Calculated properties

r²SCAN+rVV10 gives the reaction C3H7Cl2Si* + H2O → C3H8Cl2OSi + H* at a full inhibitor layer of trichloro(propyl)silane (bound by Si(nPr)Cl3 + H* → SiC3H7Cl2* + HCl; 2.6 per nm²) on amorphous Si3N4 with 4.3×10¹⁴ cm⁻² NH2 and 4.3×10¹⁴ cm⁻² NH (1.16 nm² surface unit cell) (remark: its edge-sharing tetrahedra may be unusually reactive; one patch of a glass that a learned potential made; the slab has a lower form) a final-state (FS) bond length of the new H–N bond of 1.01 Å.
r²SCAN+rVV10 predicts that the reaction O-H* + BuCN → O-(BuCN·H)* (BuCN = pentanenitrile) on amorphous HfO2 with 6.7 OH/nm² (1.19 nm² surface unit cell) (remark: one patch of a glass that a learned potential made) has a final-state (FS) bond length of the new H–N bond of 1.02 Å and a final-state (FS) bond length of the new C–O bond of 1.30 Å.
r²SCAN+rVV10 gives the reaction Mo(C6H6)2 → C12H11Mo* + H* (by C-H scission, with the H going to the surface's N) on TiN (100), bare (1.16 nm² surface unit cell) a final-state (FS) bond length of the new H–N bond of 1.05 Å.
r²SCAN+rVV10 gives the reaction O-H* + Ta(NtBu)(NMe2)3 → O-Ta(NHtBu)(NMe2)3* (Ta(NtBu)(NMe2)3 = (tert-butylimido)tris(dimethylamido)tantalum) on methylated amorphous SiO2 (a model of SiOCH), with 2.8 Si-CH3 and 1.4 OH per nm² (1.45 nm² cell) (remark: one patch of a glass that a learned potential made; the slab may have a lower form) a final-state (FS) bond length of the new H–N bond of 1.02 Å and a final-state (FS) bond length of the new Ta–O bond of 2.02 Å.
r²SCAN+rVV10 predicts that the reaction NH2* + aniline → NHPh* + NH3 on AlN(0001) with 75% of the surface Al atoms bearing NH2 and 25% bearing NH3 (1.00 nm² surface unit cell) (remark: the polar slab has an unscreened field) has a final-state (FS) bond length of the new H–N bond of 1.02 Å and a final-state (FS) bond length of the new Al–N bond of 1.91 Å.
r²SCAN+rVV10 gives the reaction H2(g) → H* + H* (dissociative adsorption; H goes to the N rest atom and H to the Ga adatom) at an adatom and the nearest rest atom (bare Ga and bare N) on GaN(000-1)-(2×2)-Ga_ad, clean surface (surface cell area 1.05 nm²) a formed H-N bond length in the final state (FS) of 1.02 Å and a formed H-Ga bond length in the final state (FS) of 1.53 Å.